DFT results

| Compound | Space group | Method | Remark | Calculated bandgap energy [eV] |
|---|---|---|---|---|
| Pr3Si2S8Br | C2/c | HSE06 | 4f levels left out | 3.68 |